Calculated properties

- Nb2TiSe6, chlorine substitutional on selenium (next to 1 Nb and 2 Ti) in a sheet, 1 in 18: r2SCAN+rVV10 work function Φ 5.29 eV
- AlB2-type HfB2(10-11) surface [P6/mmm], 14.9 Å film: HSE03 work function Φ 4.30 eV; vs experimental value: HfB2 (P6/mmm): work function 3.5 eV (thermionic emission)
- Nb3Al8(1 0 0) surface [C2/m], 13.8 Å film: r2SCAN work function Φ 3.98 eV
- Ca2YAu2AgIn3 [Amm2], (010) surface, 13.5 Å film: HSE06 work function Φ 3.18 eV
- Y2ZnAl [P4/mmm], (110) surface, 7.5 Å film: N12 work function Φ 3.37 eV
- cubic double perovskite Ba2YMoO6(1 1 0) surface, 5.9 Å film: HSE06 work function Φ 3.14 eV
- CaIr2GaSi, slab cut parallel to the (100) plane, about 8 Å thick (on the ordered crystal's own axes), with La for the outermost Ca: r2SCAN work function Φ 3.94 eV
- Ta6Ru5Rh, slab cut parallel to the (100) plane, about 12 Å thick ({110} on the underlying tetragonal axes), with Mn for the outermost Ru: HSE03 (remark: doubtful) work function Φ 4.34 eV
- FeCoZn, slab cut parallel to the (110) plane, about 10 Å thick, with Rh for the outermost Co: r2SCAN work function Φ 5.00 eV
- FeAsTe(1 1 0) surface [P21/c], 8.2 Å film: EV93 work function Φ 4.26 eV
- MnFeGa(1 1 0) surface [I4mm], 5.5 Å film: PBEsol (remark: doubtful) work function Φ 4.69 eV
- BaMg2Ag2Ga2(11-20) surface [R-3m], 11.3 Å film: BLYP work function Φ 2.87 eV
- Pt2AgZn2(1 0 0) surface [P4/mbm], 7.3 Å film: PBEsol (remark: doubtful: the k-mesh, or the interpolation on it, may be too coarse) work function Φ 4.77 eV
- PdSe2, slab cut parallel to the (11-20) plane, about 8 Å thick, with Pt for the outermost Pd: HISS work function Φ 5.25 eV
- In3Se2S2(0 1 0) surface [C2/m], 3.9 Å film: r2SCAN work function Φ 5.57 eV
- Ca2PtP, slab cut parallel to the (010) plane, about 9 Å thick (on the ordered crystal's own axes): LDA work function Φ 3.13 eV
- ordered Hf0.5Zr0.5Ag, slab cut parallel to the (110) plane, about 7 Å thick: HISS work function Φ 4.29 eV
- AlSn4, (001) film, about 13 Å thick, with Pb for the outermost Sn: HSE06 work function Φ 3.93 eV
- IrRh3(1 0 0) surface [I4/mmm], 7.6 Å film: r2SCAN+SOC work function Φ 5.23 eV
- EuHgPb(10-10) surface [P63mc], 12.9 Å film: HSE06 work function Φ 4.16 eV
- SrIrNiSb2, (100) film, about 11 Å thick (on the ordered crystal's own axes): TM work function Φ 3.96 eV
- PdZrAs2, slab cut parallel to the (100) plane, about 8 Å thick (on the ordered crystal's own axes), with Zn for the outermost Pd: WC (remark: doubtful) work function Φ 4.39 eV
- MgLaPd(10-10) surface [P-62m], 13.2 Å film: r2SCAN work function Φ 2.69 eV
- Hf4C2AsS(11-20) surface [P-6m2], 6.7 Å film: HSE06 work function Φ 3.69 eV
- Mn2Ni4Zn3(0 0 1) surface [C2/m], 7.4 Å film: r2SCAN work function Φ 4.30 eV
- Fe4Co3(1 0 1) surface [I4/mmm], 8.3 Å film: r2SCAN work function Φ 3.94 eV
- LaCu2P2, slab cut parallel to the (10-11) plane, about 12 Å thick (on the ordered crystal's own axes), with Zr for the outermost La: HSE06 work function Φ 5.11 eV
- MgTiIrAl [F-43m], (110) surface, 17.5 Å film: LDA work function Φ 4.26 eV
- Ag7In6(10-11) surface [R-3m], 9.6 Å film: HSE06 work function Φ 4.19 eV
- Sc3C(11-20) surface [R-3m], 4.9 Å film: HISS work function Φ 3.29 eV
- Tl2WCl4Br2 [C2/m], (001) surface, 11.4 Å film: r2SCAN work function Φ 4.59 eV
- HfNi2Te3(1 1 0) surface [C2/m], 11.2 Å film: HSE12 work function Φ 5.05 eV